DFT results

non-crystalline InGaZnO4 formed by cooling at 270 kelvin per picosecond, O atom (bonded to 1 In, 1 Ga and 1 Zn; 2.59 Å from the defect) at an O vacancy holding one H (charge -1; as H on metal; the missing O was bonded to 1 In, 1 Ga and 2 Zn; nearest metals Ga at 1.9 Å, Zn at 2.1 Å, In at 2.3 Å, Ga at 2.4 Å and Zn at 2.5 Å) / DFT (r2SCAN) (remark: such values missed their lab check; a learned potential made the glass; metals trap two of the electrons, and in HSE06 such forms are almost never as stable as charge +1) / quadrupole coupling C_Q of ¹⁷O: 4.90 MHz / field-gradient asymmetry η: 0.75
the aqueous reaction HF + SiH(OH)(GeH3)(SiH3) → SiF(OH)(GeH3)(SiH3) + H2, undissociated molecules at 1 mol/L in pure water, no explicit solvent / DLPNO-CCSD(T)/CBS//B3LYP-D4 plus ωB97M-V/SMD solvation (remark: checked against only a few measurements; the continuum hydrates HF too weakly) / Gibbs energy of reaction at 25 °C: -106.7 kJ/mol
the aqueous cleavage of the Ga-As bond of Ga(OH)2(H2O)-AsH2 (a cluster model of GaAs) by acid hydrolysis with H3O⁺, 3 further explicit waters, etchant at 1 mol/L, hydrolysis / ωB97M-V/SMD//B3LYP-D4 (remark: this method missed its lab check; the metal has fewer neighbors than in many solids, so may react far more easily than its film; the metal may hold too few waters; ωB97M-V's barriers on metals are below measured ones) / Gibbs energy barrier at 25 °C (largest rise from the reactants or any minimum reached first): 73.2 kJ/mol / log10 of the Eyring rate per bond in s⁻¹ (25 °C, 1 mol/L of etchant): 0.0
reaction Ru(OAc)3(g) + e⁻ → Ru(OAc)2(g) + OAc⁻(g) / PBE0-D3(BJ)//ωB97X-D3(BJ) (remark: not checked against measurements) / thermochemical threshold energy at 0 K: 0.13 eV
α-cristobalite SiO2(101) with 4.9 Si-H per nm², band of the bend of SiH bonded to three O (mixed with the motion of the slab's own bonds; 16 modes per cell), 1.6 nm² supercell / r2SCAN+rVV10 (remark: not checked against measurements) / infrared intensity (per cell, field normal to the surface): 56 km/mol
monoclinic HfO2 (P21/c), Ru at the Hf position, total spin moment of 2 μB in the 0 charge state and 1 μB in the -1 charge state / hybrid DFT (HSE06) (remark: such energies were too low in their lab check) / vertical emission energy if radiative (electron capture at charge 0): 2.10 eV / vertical photoionization energy (electron release from charge -1): 3.80 eV
aqueous cleavage of the Si-N bond of SiCl(OH)2-NHSiH3 (a cluster model of nitride with leftover Cl) by OH⁻, associative attack at 1 molar etchant, with 3 more water molecules included explicitly / DLPNO-CCSD(T)/CBS//B3LYP-D4 plus ωB97M-V/SMD solvation (remark: this method missed its lab check) / Gibbs energy of the reactant complex relative to the separated reactants (25 °C): -20.7 kJ/mol / Gibbs energy of the first transition state relative to the separated reactants (Si-O forms and H transfer, 25 °C): 39.3 kJ/mol / Gibbs energy of the intermediate relative to the separated reactants (adduct, 25 °C): -31.0 kJ/mol / Gibbs energy of the second transition state relative to the separated reactants (Si-N breaks and 2 H transfers, 25 °C): 47.0 kJ/mol / Gibbs energy of the product complex relative to the separated reactants (25 °C): -49.7 kJ/mol
the aqueous cleavage of the Si-Si bond of Si(SiH3)F2-SiH3 (a cluster model of silicon) by H2F3⁻, 3 further explicit waters, etchant at 1 mol/L, associative path / DLPNO-CCSD(T)/CBS//B3LYP-D4 plus ωB97M-V/SMD solvation (remark: this method missed its lab check; the change with temperature is unreliable; rough, as its top isn't a saddle) / log10 of the Eyring rate per bond in s⁻¹ (80 °C, 1 mol/L of etchant): 0.5